[r2SCAN+rVV10] freestanding HfO2 membrane with (101) faces and 8 cation layers, derived from the polar oIII polymorph (Pca2_1), P ∥ c, 1 × (O → 2 F) per face, 36 Å² cell (remark: not checked against measurements; it may have no barrier to the lower form; only metastable): change from the bulk in the spacing between cation layers 1 and 2 (counted from the polarization's positive face) = -16.0 %, change from the bulk in the spacing between cation layers 2 and 3 (counted from the polarization's positive face) = 5.8 %, change from the bulk in the spacing between cation layers 3 and 4 (counted from the polarization's positive face) = -0.6 %, change from the bulk in the spacing between cation layers 4 and 5 (counted from the polarization's positive face) = 2.4 %, change from the bulk in the spacing between cation layers 5 and 6 (counted from the polarization's positive face) = 0.8 %, change from the bulk in the spacing between cation layers 6 and 7 (counted from the polarization's positive face) = 6.1 %
[r2SCAN+rVV10] a free-standing (210) film of 7 cation layers cut from antipolar orthorhombic (Pbca) ZrO2, indexed on a 10.1 × 5.3 × 5.1 Å cell, bare (remark: this method missed its lab check): change from the bulk in the spacing between cation layers 1 and 2 (counted from the face with the higher vacuum level) = -11.2 %, change from the bulk in the spacing between cation layers 2 and 3 (counted from the face with the higher vacuum level) = 7.2 %, change from the bulk in the spacing between cation layers 3 and 4 (counted from the face with the higher vacuum level) = -1.0 %, change from the bulk in the spacing between cation layers 4 and 5 (counted from the face with the higher vacuum level) = -2.7 %, change from the bulk in the spacing between cation layers 5 and 6 (counted from the face with the higher vacuum level) = 7.5 %, change from the bulk in the spacing between cation layers 6 and 7 (counted from the face with the higher vacuum level) = -17.1 %